{"compound": "tetragonal Ti₄RuAg", "space_group": "P4/mmm, #123", "method": "PET-OMAD-S (machine-learned potential)", "shear modulus (VRH average) [GPa]": 63.13, "Hill-averaged Young's modulus [GPa]": 163.2, "second-order elastic constant C11 [GPa]": 241.3, "second-order elastic constant C12 [GPa]": 72.09, "second-order elastic constant C13 [GPa]": 99.67, "second-order elastic constant C33 [GPa]": 163.4}
{"compound": "Ta5Nb3N8", "space_group": "Amm2", "method": "PET-OMat-S (machine-learned potential)", "shear modulus (VRH average) [GPa]": 178.7, "Hill-averaged Young's modulus [GPa]": 456.3, "largest normal-mode wavenumber at the simulation cell's Brillouin-zone center [1/cm]": 643.8, "ΔH_mix relative to NbN (P63/mmc) and TaN (P63/mmc) [meV per atom]": -7.666, "νH": 0.277, "polycrystalline P-wave velocity [km/s]": 6.825}
{"compound": "orthorhombic La₃Pd", "space_group": "Pnma, #62", "method": "SevenNet-l3i5 (machine-learned potential)", "shear modulus (VRH average) [GPa]": 6.39, "Hill-averaged Young's modulus [GPa]": 18.02, "νH": 0.410, "polycrystalline P-wave velocity [km/s]": 2.486, "polycrystalline transverse sound velocity [km/s]": 0.972, "θD from the mean sound velocity [K]": 103.2}
{"compound": "Sc5Bi4Se", "space_group": "I4/mmm", "method": "MACE-MPA-0 (machine-learned potential)", "shear modulus (VRH average) [GPa]": 35.26, "Hill-averaged Young's modulus [GPa]": 88.50, "second-order elastic constant C11 [GPa]": 101.6, "second-order elastic constant C12 [GPa]": 53.07, "second-order elastic constant C13 [GPa]": 25.83, "second-order elastic constant C33 [GPa]": 129.0}
{"compound": "V3Zn3Al", "space_group": "P63/m", "method": "PET-OMAD-S (machine-learned potential)", "shear modulus (VRH average) [GPa]": 46.90, "Hill-averaged Young's modulus [GPa]": 126.1, "second-order elastic constant C11 [GPa]": 219.2, "second-order elastic constant C12 [GPa]": 133.9, "second-order elastic constant C13 [GPa]": 75.40, "second-order elastic constant C33 [GPa]": 217.9}
{"compound": "orthorhombic CdHg₂SSe₂", "space_group": "Cmc2₁, #36", "method": "PET-OMAD-S (machine-learned potential)", "shear modulus (VRH average) [GPa]": 13.79, "Hill-averaged Young's modulus [GPa]": 38.07, "νH": 0.380, "polycrystalline P-wave velocity [km/s]": 3.167, "polycrystalline transverse sound velocity [km/s]": 1.392, "θD from the mean sound velocity [K]": 155.3}
{"compound": "cubic Y₃UBi₄", "space_group": "Pm3̄m, #221", "method": "PET-OMat-S (machine-learned potential)", "shear modulus (VRH average) [GPa]": 25.73, "Hill-averaged Young's modulus [GPa]": 66.45, "largest normal-mode wavenumber at the simulation cell's Brillouin-zone center [1/cm]": 137.4, "ΔH_mix relative to UBi (Fm3̄m) and YBi (Fm3̄m) [meV per atom]": 10.10, "νH": 0.291, "polycrystalline P-wave velocity [km/s]": 3.175}
{"compound": "cubic cerium disulfide", "space_group": "Fm3̄m, #225", "method": "DFT-PBEsol", "shear modulus (VRH average) [GPa]": 22.75, "Hill-averaged Young's modulus [GPa]": 62.63, "second-order elastic constant C11 [GPa]": 138.5, "second-order elastic constant C12 [GPa]": 57.68, "second-order elastic constant C44 [GPa]": 15.18, "νH": 0.377}
{"compound": "monoclinic Sr₂Ca₆Si₃Ge", "space_group": "Pm, #6", "method": "PET-OMat-S+D3(BJ) (machine-learned potential)", "shear modulus (VRH average) [GPa]": 23.28, "Hill-averaged Young's modulus [GPa]": 57.85, "largest normal-mode wavenumber at the simulation cell's Brillouin-zone center [1/cm]": 260.4, "ΔH_mix relative to SrCa₃Ge₂ (Pmc21) and SrCa₃Si₂ (Pmc21) [meV per atom]": -0.074, "νH": 0.242, "polycrystalline P-wave velocity [km/s]": 4.908}
{"compound": "tetragonal TiIrCoGe", "space_group": "I4̄m2, #119", "method": "DFT-PBEsol", "shear modulus (VRH average) [GPa]": 72.95, "Hill-averaged Young's modulus [GPa]": 198.3, "second-order elastic constant C11 [GPa]": 286.4, "second-order elastic constant C12 [GPa]": 234.7, "second-order elastic constant C13 [GPa]": 178.1, "second-order elastic constant C33 [GPa]": 362.1}
{"compound": "tetragonal BaWFeP₂", "space_group": "I4̄m2, #119", "method": "PET-OMat-S (machine-learned potential)", "shear modulus (VRH average) [GPa]": 30.46, "Hill-averaged Young's modulus [GPa]": 80.95, "second-order elastic constant C11 [GPa]": 107.0, "second-order elastic constant C12 [GPa]": 68.97, "second-order elastic constant C13 [GPa]": 65.70, "second-order elastic constant C33 [GPa]": 96.54}
{"compound": "tetragonal FeIr₂Rh", "space_group": "I4̄m2, #119", "method": "PET-OMat-S (machine-learned potential)", "shear modulus (VRH average) [GPa]": 179.4, "Hill-averaged Young's modulus [GPa]": 419.4, "second-order elastic constant C11 [GPa]": 364.4, "second-order elastic constant C12 [GPa]": 133.9, "second-order elastic constant C13 [GPa]": 125.0, "second-order elastic constant C33 [GPa]": 403.2}